We ran r2SCAN on Si2B2ON4 (C2, #5) and found that its ΔHf is -1.56 eV atom⁻¹.
We ran r2SCAN+U on calcium molybdenum fluoride (CaMoF6) (Fm-3m, #225) and found that its ΔHf is -3.31 eV atom⁻¹.
When Sc2Zr3N6 (C2/m) is calculated with r2SCAN, the ΔHf is -1.90 eV atom⁻¹.
When calcium iron sulfide (CaFe2S4) (C2/c, #15) is calculated with r2SCAN, the ΔHf is -1.05 eV atom⁻¹.
When SrIn2Se4 (Cccm) is calculated with r2SCAN+rVV10, the ΔHf is -1.20 eV atom⁻¹.
When CrMg2AsSe (P4/nmm, #129) is calculated with r2SCAN+rVV10, the ΔHf is -0.85 eV atom⁻¹.
We ran r2SCAN+rVV10 on ordered K0.2Li0.8Br (Cc, #9) and found that its ΔHf is -1.73 eV atom⁻¹.
We ran r2SCAN on ytterbium arsenide (Yb7As3) (P63mc, #186) and found that its ΔHf is -0.99 eV atom⁻¹.
We ran r2SCAN on yttrium thorium nitride (YThN2) (I41/amd, #141) and found that its ΔHf is -1.82 eV atom⁻¹.
When YMg2Si2 (P4/mmm) is calculated with r2SCAN, the ΔHf is -0.43 eV atom⁻¹.
When indium zinc sulfide (Imma, #74) is calculated with PBE, the ΔHf is -0.49 eV atom⁻¹.
We ran r2SCAN on thallium tin arsenide (TlSnAs2) (P3m1, #156) and found that its ΔHf is 0.09 eV atom⁻¹.
When zinc chromium titanium oxide (ZnCr2TiO6) (R3, #146) is calculated with r2SCAN+U, the ΔHf is -2.50 eV atom⁻¹.
When NbSe2 (P63/mmc) is calculated with LDA, the ΔHf is -0.90 eV atom⁻¹.
When magnesium nickel copper boride (Mg2Ni5CuB) (I4/mmm, #139) is calculated with r2SCAN, the ΔHf is -0.21 eV atom⁻¹.
When KNaLaNbO5 (P4/nmm) is calculated with r2SCAN+rVV10, the ΔHf is -2.97 eV atom⁻¹.